Calculated properties

[PBEsol] YRh2B2C [I4/mmm, tetragonal]: density of states within about 0.2 eV of the Fermi energy = 0.340 states/eV per atom
[r²SCAN] Zr4RuRh(110) slab [P4/mmm, tetragonal], 9.3 Å thick film: density of states within about 0.2 eV of the Fermi energy = 0.884 states/eV per atom
[r2SCAN+rVV10] IrCo2NiGa4(10-10) slab [R-3m, rhombohedral], 4.7 Å thick film: density of states within about 0.2 eV of the Fermi energy = 0.445 states/eV per atom, spin polarization near the Fermi level = -18.12 %, largest local spin magnetic moment μ_spin = 1.825 μB
[PBEsol] Nb6Mo5Cu(001) slab [Immm, orthorhombic], 6.7 Å thick film: density of states within about 0.2 eV of the Fermi energy = 1.119 states/eV per atom
[LDA] SrPtZn(11-20) slab [P-6m2, hexagonal], 10.8 Å thick film: density of states within about 0.2 eV of the Fermi energy = 0.397 states/eV per atom
[HSE06] TaMn4Al3(110) slab [P4/mmm, tetragonal], 8.5 Å thick film: density of states within about 0.2 eV of the Fermi energy = 0.405 states/eV per atom, spin polarization near the Fermi level = -30.03 %, largest local spin magnetic moment μ_spin = 4.083 μB
[LDA] Ti2Ga3(110) slab [P4/m, tetragonal], 17.6 Å thick film: density of states within about 0.2 eV of the Fermi energy = 0.702 states/eV per atom
[rev-vdW-DF2] ZrTiS2Se2 [P2/m, monoclinic], nanosheet, thickness of 2 layers: density of states within about 0.2 eV of the Fermi energy = 0.119 states/eV per atom
[optB86b-vdW] Sc2Ag2C(10-11) slab [R-3m, rhombohedral], 11.2 Å thick film: density of states within about 0.2 eV of the Fermi energy = 0.609 states/eV per atom
[HISS] CaPd2NiGa4 [R-3m, rhombohedral]: density of states within about 0.2 eV of the Fermi energy = 0.271 states/eV per atom
[LDA] SrPd2P4(100) slab [I4/mmm, tetragonal], 3.4 Å thick film: density of states within about 0.2 eV of the Fermi energy = 0.313 states/eV per atom
[vdW-DF-cx] Y2IrSi2(010) slab [C2/m, monoclinic], 8.3 Å thick film: density of states within about 0.2 eV of the Fermi energy = 0.660 states/eV per atom
[MS-B86bl] Nb4B2SnS [P-6m2, hexagonal]: density of states within about 0.2 eV of the Fermi energy = 0.383 states/eV per atom
[HSE06] Zr2InAl [I4/mmm, tetragonal]: density of states within about 0.2 eV of the Fermi energy = 0.510 states/eV per atom, Fermi velocity averaged over the Fermi surface = 5.744 10⁵ m/s
[PBEsol] BaRu2O6 [P-31m, trigonal]: density of states within about 0.2 eV of the Fermi energy = 0.563 states/eV per atom
[HSE06] CaIn2SnBi2 [Pmc21], (010) surface, 10.7 Å film: density of states within about 0.2 eV of the Fermi energy = 0.272 states/eV per atom
[PBEsol] Sc4HfAl2 [R-3m]: density of states within about 0.2 eV of the Fermi energy = 1.127 states/eV per atom
[HSE06] Sc5Pd4Au [P4/mmm, tetragonal]: density of states within about 0.2 eV of the Fermi energy = 0.516 states/eV per atom
[HISS] TiTa2W2Mo4 [C2/m, monoclinic]: density of states within about 0.2 eV of the Fermi energy = 0.493 states/eV per atom
[HSE06] MgPt2Al [I4/mmm, tetragonal]: density of states within about 0.2 eV of the Fermi energy = 0.186 states/eV per atom, Fermi velocity averaged over the Fermi surface = 12.49 10⁵ m/s
[v2-sregTM] TiW2Mn [P4/nmm, tetragonal]: density of states within about 0.2 eV of the Fermi energy = 0.539 states/eV per atom
[vdW-DF-cx] Co2Cu5(001) slab [C2/m, monoclinic], 7.6 Å thick film: density of states within about 0.2 eV of the Fermi energy = 1.320 states/eV per atom, spin polarization near the Fermi level = -73.46 %, largest local spin magnetic moment μ_spin = 1.732 μB
[r2SCAN+SOC] CaCuSb [P6_3/mmc, hexagonal]: density of states within about 0.2 eV of the Fermi energy = 0.158 states/eV per atom
[LDA] YCo2Ge2 [P4/nmm, tetragonal]: density of states within about 0.2 eV of the Fermi energy = 0.794 states/eV per atom
[rMS-RPBEl] PdNi4(100) slab [C2/m, monoclinic], 10.8 Å thick film: density of states within about 0.2 eV of the Fermi energy = 0.939 states/eV per atom, spin polarization near the Fermi level = -68.79 %, largest local spin magnetic moment μ_spin = 0.872 μB
[LDA] Y2Ni2Te [P-6m2, hexagonal]: density of states within about 0.2 eV of the Fermi energy = 1.163 states/eV per atom
[HSE06] CoCu7(010) slab [P2_1/m, monoclinic], 5.0 Å thick film: density of states within about 0.2 eV of the Fermi energy = 0.329 states/eV per atom
[PBEsol] full-Heusler NbNi2Ga(110) slab, 8.4 Å thick film: density of states within about 0.2 eV of the Fermi energy = 0.770 states/eV per atom
[LDA] MoRu2 [P63/mmc], (0001) surface, 13.0 Å film: density of states within about 0.2 eV of the Fermi energy = 0.971 states/eV per atom
[HISS] Sc4Ag2CuAl(11-20) slab [R-3m, rhombohedral], 4.7 Å thick film: density of states within about 0.2 eV of the Fermi energy = 0.761 states/eV per atom
[LDA] TiTaSi(101) slab [P4/nmm, tetragonal], 9.6 Å thick film: density of states within about 0.2 eV of the Fermi energy = 0.982 states/eV per atom
[GAM] RuIr [P-6m2, hexagonal]: density of states within about 0.2 eV of the Fermi energy = 0.972 states/eV per atom